At the DFT-r2SCAN level, substitutional H on an O site (H_O) in low-density amorphous InGaZnO4 (5.53 g/cm³) (Ga-bound H in charge state +1, bond length 1.55 Å, min. H···O separation 2.68 Å) (remark: a learned potential made the glass; this method's wavenumbers just missed their lab check) shows a highest harmonic wavenumber of H of 1910 cm-1 and a Bader charge of H of -0.42 e.